Calculated properties

* GeSi4C in Cm: PET-MAD-S 1.6 (machine-learned potential) softest optical mode frequency at q = 0 (negative if unstable) 137.6 1/cm
* Sc2SeTe2 in P-6m2: PET-OMat-S (machine-learned potential) softest optical mode frequency at q = 0 (negative if unstable) 51.94 1/cm
* MnBi2Se2Te2 in R-3m: SevenNet-l3i5+D3(BJ) (machine-learned potential) softest optical mode frequency at q = 0 (negative if unstable) 30.97 1/cm
* BiSbSe2Te in R3m: MACE-MPA-0+D3(BJ) (machine-learned potential) softest optical mode frequency at q = 0 (negative if unstable) 50.09 1/cm
* Ti3CN2 in P-3m1: PET-MAD-S 1.6 (machine-learned potential) softest optical mode frequency at q = 0 (negative if unstable) 173.4 1/cm
* Al3PAs2 in I-4m2: PBEsol softest optical mode frequency at q = 0 (negative if unstable) 87.99 1/cm, average high-frequency dielectric constant 9.127, directionally averaged long-wavelength refractive index 3.021
* Sn7ZnO8 in Cm: SevenNet-0+D3(BJ) (machine-learned potential) softest optical mode frequency at q = 0 (negative if unstable) 53.29 1/cm
* HfWO4 in P2_1: PBE softest optical mode frequency at q = 0 (negative if unstable) 109.3 1/cm
* In2GaAl2As5 in R3m: PBEsol softest optical mode frequency at q = 0 (negative if unstable) 34.64 1/cm
* GaAl4P3Sb2 in R3m: SevenNet-0+D3(BJ) (machine-learned potential) softest optical mode frequency at q = 0 (negative if unstable) 29.76 1/cm
* CoPtCu in P3m1: MACE-MPA-0 (machine-learned potential) softest optical mode frequency at q = 0 (negative if unstable) 82.45 1/cm
* HfMoN2 in P-6m2: PET-OMat-S (machine-learned potential) softest optical mode frequency at q = 0 (negative if unstable) 125.6 1/cm
* NaBiCl4 in C2/m: PET-OMAD-S+D3(BJ) (machine-learned potential) softest optical mode frequency at q = 0 (negative if unstable) 42.44 1/cm
* Fe3Ni4 in C2/m: EAM (force field) softest optical mode frequency at q = 0 (negative if unstable) 110.9 1/cm
* FeNi2 in I4/mmm: EAM (force field) softest optical mode frequency at q = 0 (negative if unstable) 247.6 1/cm
* Cd3Hg2SeTe4 in I-4m2: Stillinger-Weber (force field) softest optical mode frequency at q = 0 (negative if unstable) 34.75 1/cm
* OsCoSb4 in P2/m: LDA softest optical mode frequency at q = 0 (negative if unstable) 97.28 1/cm
* MgNi2AgGe2 in Pmn2_1: PET-OMat-S (machine-learned potential) softest optical mode frequency at q = 0 (negative if unstable) 60.12 1/cm
* NiIn2 in I4/mcm: SevenNet-l3i5 (machine-learned potential) softest optical mode frequency at q = 0 (negative if unstable) 77.47 1/cm
* CdHgZnS3 in P3m1: Stillinger-Weber (force field) softest optical mode frequency at q = 0 (negative if unstable) 62.80 1/cm
* LiCuCl2 in P3m1: PET-OMAD-S (machine-learned potential) softest optical mode frequency at q = 0 (negative if unstable) 42.02 1/cm
* HfZrSi2 in P2_1/m: PBE softest optical mode frequency at q = 0 (negative if unstable) 111.7 1/cm
* Ag2CuSn in Pmn2_1: SevenNet-0 (machine-learned potential) softest optical mode frequency at q = 0 (negative if unstable) 55.22 1/cm
* NbWSi4 in Cmmm: PET-OMat-S (machine-learned potential) softest optical mode frequency at q = 0 (negative if unstable) 163.4 1/cm